Simulation summary

| formula | case | theory | remark | result |
|---|---|---|---|---|
| monoclinic (P21/c) ZrO2 with Ce on 12.5% of the cation sites, with the dopants filling adjacent cation planes in turn, normal to the polar phase's a axis | stress-free, Zr28Ce4O64 cell | r²SCAN+rVV10 | - | angle between the a and c axes of the monoclinic cell (β) 98.6 °; cell volume normalized per cation site 35.90 Å³ |
| P21/c ZrO₂ with 18.8% of the cations replaced by Lu, charge-balanced by O vacancies at 4.69% site concentration | fully relaxed, single Zr₂₆Lu₆O₆₁ SQS | r²SCAN+rVV10 | the monoclinic phase is strongly distorted | angle between the a and c axes of the monoclinic cell (β) 98.1 °; cell volume normalized per cation site 35.46 Å³ |
| P21/c Hf₀.₅Zr₀.₅O₂ with 6.25% of the cations replaced by Be, charge-balanced by O vacancies at 3.12% site concentration | fully relaxed, single Hf₁₅Zr₁₅Be₂O₆₂ SQS | r²SCAN+rVV10 | - | angle between the a and c axes of the monoclinic cell (β) 99.6 °; cell volume normalized per cation site 34.65 Å³ |
| P21/c-phase HfO₂ with an uncompensated oxygen-vacancy concentration of 1.56% of oxygen sites | coherent with the polar phase's (001) plane at 0% biaxial strain, in its own energetically preferred orientation, Hf₃₂O₆₃ simulation cell | r²SCAN+rVV10 | - | angle between the a and c axes of the monoclinic cell (β) 98.7 °; cell volume normalized per cation site 33.93 Å³; in-plane film stress, averaged over the two in-plane directions (tensile > 0) -0.7 GPa |
| monoclinic (P21/c) Hf0.5Zr0.5O2 with Ta on 3.12% of the cation sites and N on 1.56% of the anion sites | stress-free, one quasi-random Zr16Hf15TaO63N cell | r²SCAN+rVV10 | - | angle between the a and c axes of the monoclinic cell (β) 99.3 °; cell volume normalized per cation site 34.61 Å³ |
| P21/c Hf₀.₅Zr₀.₅O₂ with 6.25% of the cations replaced by B, charge-balanced by O vacancies at 1.56% site concentration | fully relaxed, single Hf₁₅Zr₁₅B₂O₆₃ SQS | r²SCAN+rVV10 | - | angle between the a and c axes of the monoclinic cell (β) 99.1 °; cell volume normalized per cation site 34.64 Å³ |
| P21/c Hf₀.₅Zr₀.₅O₂ with 3.12% of the cations replaced by Ca, charge-balanced by O vacancies at 1.56% site concentration | epitaxially strained to the (001) plane of the polar phase at +1% biaxial strain, in its own lowest-energy orientation, single Zr₁₆Hf₁₅CaO₆₃ SQS | r²SCAN+rVV10 | - | angle between the a and c axes of the monoclinic cell (β) 99.0 °; cell volume normalized per cation site 34.98 Å³; in-plane film stress, averaged over the two in-plane directions (tensile > 0) 3.1 GPa |
| P21/c Hf₀.₅Zr₀.₅O₂ with 12.5% of the cations replaced by Dy, charge-balanced by O vacancies at 3.12% site concentration | fully relaxed, single Hf₁₄Zr₁₄Dy₄O₆₂ SQS | r²SCAN+rVV10 | - | angle between the a and c axes of the monoclinic cell (β) 98.8 °; cell volume normalized per cation site 35.36 Å³ |
| monoclinic (P21/c) Hf₀.₅Zr₀.₅O₂ where Ga occupies 3.12% of the cation sites and F occupies 1.56% of the anion sites | fully relaxed, single Zr₁₆Hf₁₅GaO₆₃F SQS | r²SCAN+rVV10 | - | angle between the a and c axes of the monoclinic cell (β) 99.1 °; cell volume normalized per cation site 34.64 Å³ |
| m-phase HfO₂ (P21/c) with a titanium content of 6.25% of all cations | epitaxially strained to the (001) plane of the polar phase at -3% biaxial strain, in its own lowest-energy orientation, single Hf₃₀Ti₂O₆₄ SQS | r²SCAN+rVV10 | - | angle between the a and c axes of the monoclinic cell (β) 97.7 °; cell volume normalized per cation site 32.63 Å³; in-plane film stress, averaged over the two in-plane directions (tensile > 0) -14.6 GPa |
| P21/c Hf₀.₅Zr₀.₅O₂ with 3.12% of the cations replaced by Mg, charge-balanced by O vacancies at 1.56% site concentration | epitaxially strained to the (001) plane of the polar phase at -1% biaxial strain, in its own lowest-energy orientation, single Zr₁₆Hf₁₅MgO₆₃ SQS | r²SCAN+rVV10 | - | angle between the a and c axes of the monoclinic cell (β) 98.3 °; cell volume normalized per cation site 33.98 Å³; in-plane film stress, averaged over the two in-plane directions (tensile > 0) -5.2 GPa |
| dual cation-doped m-HfO₂ (P21/c) with La on 3.12% and Al on 3.12% of cation sites and charge-compensating vacancies on 1.56% of O sites | fully relaxed, single Hf₃₀LaAlO₆₃ SQS | r²SCAN+rVV10 | - | angle between the a and c axes of the monoclinic cell (β) 98.8 °; cell volume normalized per cation site 34.36 Å³ |